Simulation summary

hexagonal Sc2PtPdGa2 (space group P-6m2) by LDA => density of states within about 0.2 eV of the Fermi level 0.453 states/eV per atom
tetragonal EuCo4P3 (space group P4/mmm) by r2SCAN => density of states within about 0.2 eV of the Fermi level 0.474 states/eV per atom, spin polarisation near the Fermi level 19.04 %, shear modulus (Hill average) 83.07 GPa, Young's modulus (Hill average) 206.1 GPa, elastic constant C11 297.0 GPa, elastic constant C12 103.8 GPa
ZnIn5 (space group Cmmm) by optB88-vdW => density of states within about 0.2 eV of the Fermi level 0.428 states/eV per atom
monoclinic Ti3Al7 (space group C2/m) by LAK => density of states within about 0.2 eV of the Fermi level 0.433 states/eV per atom
Fe4Co (space group C2/m) by LDA => density of states within about 0.2 eV of the Fermi level 0.907 states/eV per atom, spin polarisation near the Fermi level 10.90 %, largest spin moment on one atom 2.358 μB
orthorhombic FeRh6Pd (space group Pmm2) by r2SCAN (remark: not the ground state) => density of states within about 0.2 eV of the Fermi level 1.337 states/eV per atom, spin polarisation near the Fermi level 12.97 %, largest spin moment on one atom 3.332 μB
MgSc3O (space group Cmmm) by PBEsol => density of states within about 0.2 eV of the Fermi level 0.632 states/eV per atom
trigonal CrVTiN3 (space group P3m1) by LDA (remark: not the ground state) => density of states within about 0.2 eV of the Fermi level 0.700 states/eV per atom, spin polarisation near the Fermi level 13.46 %, largest spin moment on one atom 1.692 μB